First-principles data

Crystal; Space group; Case; Method; Remark; Result; experimental value
barium rhodium germanide BaRh3Ge2; P6/mmm; Al_Ge, 1 in every 12 substituted; optPBE-vdW; -; near-Fermi-level density of states (DOS, window half-width ≈ 0.4 eV) 0.380 states/eV per atom; -
A15 Mo3Ir; -; Cd_Mo, 1 in every 24 substituted; r2SCAN+D3(BJ); -; energy of substitution 1.4 eV; -
intermetallic Fe6Co5Pd; P-3m1; Mn_Co (site 3 of 3), 1 in every 15 substituted; PBEsol; -; "unit-cell parameter a 4.011 angstrom; lattice parameter c 9.856 angstrom; average nearest-neighbor distance at the 8-coordinate dopant site 2.439 angstrom; volume change per atom -0.002 %"; -
In4SbSe3; I4/mmm; -; HSE06; -; near-Fermi-level density of states (DOS, window half-width ≈ 0.2 eV) 0.325 states/eV per atom; -
calcium vanadium oxide Ca3V2O8; C2/m; Te_Ca (site 2 of 2), 1 in every 12 substituted; HSE06; -; energy of substitution 7.7 eV; -
BaSrRhGe; R3m; neutral N interstitial, 28-atom cell, from the pure elements; PBEsol; doubtful; defect formation enthalpy ΔH_f 0.3 eV; -
titanium selenide Ti5Se4; I4/m; (1 0 1) face, 6.5 Å thick film; MACE-MPA-0 (machine-learned potential); -; E_surf 1.2 J/m^2; -
intermetallic MgCu2 (10-10); P6_3/mmc; 12.8 Å thick film; MS-PBEl; -; calculated E_g 0.0 eV; bulk MgCu2 (Fd-3m): band gap = 0 eV (metallic, no gap)
K2HgGeSe4 (1 0 0); I-42m; 11.9 Å thick film; PBEsol; -; conduction band minimum below the vacuum level 3.9 eV; -
antiperovskite Sc3InN; Pm-3m; Sr_In, 1 in every 8 substituted; HSE06; -; near-Fermi-level density of states (DOS, window half-width ≈ 0.4 eV) 0.495 states/eV per atom; -
intermetallic Ta3Sn; P4/mmm; neutral Sn_Ta (site 1 of 2), 32-atom supercell; r2SCAN; -; "mean radial displacement of the defect's first coordination shell (positive outward) 0.019 angstrom; maximum host-atom displacement 0.103 angstrom"; -
intermetallic Mg2Au3Ag4 (1 0 0); C2/m; 8.7 Å thick film; HSE06; -; E_vac − E_F 3.9 eV; -